{"compound": "Cs3Bi7O9Te3", "space_group": "P-3", "method": "DFT-r2SCAN", "electronic part of the relative permittivity at the r²SCAN level": 5.26}
{"compound": "Ba2LuHfHO5", "space_group": "Pmc21", "method": "DFT-r2SCAN", "electronic part of the relative permittivity at the r²SCAN level": 4.20}
{"compound": "HgLi2GeO4", "space_group": "Pmn21", "method": "DFT-r2SCAN", "electronic part of the relative permittivity at the r²SCAN level": 3.90}
{"compound": "CdSiP2", "space_group": "I-42d", "method": "DFT-r2SCAN", "electronic part of the relative permittivity at the r²SCAN level": 9.61}
{"compound": "Al2CuLiS4", "space_group": "P21", "method": "DFT-r2SCAN", "electronic part of the relative permittivity at the r²SCAN level": 4.95}
{"compound": "Sb2SiO5", "space_group": "Cmc21", "method": "DFT-r2SCAN", "electronic part of the relative permittivity at the r²SCAN level": 4.26}
{"compound": "LiCaB9", "space_group": "C2/m", "method": "DFT-r2SCAN", "electronic part of the relative permittivity at the r²SCAN level": 7.43}
{"compound": "CuSmO2", "space_group": "R-3m", "method": "DFT-r2SCAN", "electronic part of the relative permittivity at the r²SCAN level": 4.66}